Task: estimate the r2SCAN+rVV10 result for the reaction [C4H10O2Si]H* + Ru(EtCp)2 → [C4H10O2Si]Ru(EtCp)* + EtCpH (Ru(EtCp)2 = bis(ethylcyclopentadienyl)ruthenium) at a full inhibitor layer of butyltrihydroxysilane (bound by Si(nBu)(OH)3 + H* → SiC4H11O2* + H2O; 2.8 per nm²), less one molecule per cell, on OH-terminated amorphous SiO2 (4.1 OH nm⁻²) (1.45 nm² cell) (remark: an unconfirmed saddle; one patch of a glass that a learned potential made; the slab has a lower form).
Answer: d(H–C) of the reacting pair at the TS 1.37 angstrom, d(Ru–O) of the reacting pair at the TS 2.21 angstrom, d(O–H) of the reacting pair at the TS 1.22 angstrom, shortest of the 5 reacting Ru–C distances at the transition state 2.25 angstrom and reacting Ru-C distance at the transition state, longest of 5 3.06 angstrom